First-principles data

r2SCAN+rVV10 gives the ThP(100)/PtSn2(111) interface a work of separation of 1.34 J/m², a shortest distance across of 2.69 Å and a contact potential of -1.41 eV.